Computed values

## O vacancy with 2 N in place of 2 O beside it near the interface of amorphous Al2O3 on β-Ga2O3(-201), 1.1 angstroms inside the Al$_2$O$_3$ (amorphous) from interface 1
HSE06 results
remark: one site in one model; a metastable level; the defect moves or rebonds away from this site; includes a wider rearrangement of the stack; this method missed its lab check
transition level above valence band of β-Ga2O3 (+1/0): 3.28 eV